Computed values

Compound & Symmetry & Case & Method & Result \\
\hline
Mg3Zn2Te5 & Cm & with the lattice vectors of Cd3Zn2Te5 & HSE06 & calculated bandgap energy 2.73 eV \\
Cr2Pd3Pt5 & Pm & magnetic moments reversed on every other (001) plane & HSE06 & DOS within ~0.2 eV of E_F 0.684 states/eV per atom; spin polarisation in the vicinity of the Fermi level -0.59 %; largest atomic spin magnetic moment 3.607 Bohr magnetons; energy referenced to the state obtained from a ferromagnetic (FM) initial guess -63.18 meV per Cr atom \\
InAlB2P4 & P3m1 & - & SCAN+rVV10 & cell volume per atom 16.8 Å³/atom \\
LuTaO4 & Cmc21 & +3% uniaxial strain parallel to [001] & PBEsol & direction-averaged hole mass m_h (harmonic mean) 1.996 m₀; E(ε) − E(0) 7.207 meV/atom; stress along the uniaxial loading direction (positive for tension) 6.114 GPa \\